Computed values

Mg2SiO4 [P-3m1], +1% (0001) biaxial strain by LAK -> calculated VBM–CBM gap 5.7 eV [lab value: unstrained Mg2SiO4 (forsterite, Pnma): band gap 8.7 eV (300 K, normal-incidence specular reflectance)]
CrIrSe [Cmcm] by r2SCAN+rVV10 -> calculated VBM–CBM gap 0.0 eV